Simulation summary

Na2MgH4 (I4/mmm) by r²SCAN (remark: without LO-TO splitting) -> ω_max(Γ) 1523 1/cm
Rb4CdZnSn2 (C2/m) by MACE-MPA-0 (machine-learned potential) (remark: without LO-TO splitting) -> ω_max(Γ) 184 1/cm
PbHg5S2Te4 (P3m1) by PET-OMat-S (machine-learned potential) (remark: without LO-TO splitting) -> ω_max(Γ) 229 1/cm
ScBiGa2O6 (P-3) by MACE-MPA-0 (machine-learned potential) (remark: without LO-TO splitting) -> ω_max(Γ) 653 1/cm
TaV2Ni6Cd3 (Cmmm) by PBEsol (remark: without LO-TO splitting) -> ω_max(Γ) 276 1/cm
Rb2CuNiCl6 (P-3m1) by MACE-MPA-0 (machine-learned potential) (remark: without LO-TO splitting) -> ω_max(Γ) 260 1/cm
NaIrS2 (P-3m1) by LDA (remark: without LO-TO splitting) -> ω_max(Γ) 350 1/cm
SbBPAs (R3m) by PET-OMAD-S (machine-learned potential) (remark: without LO-TO splitting) -> ω_max(Γ) 787 1/cm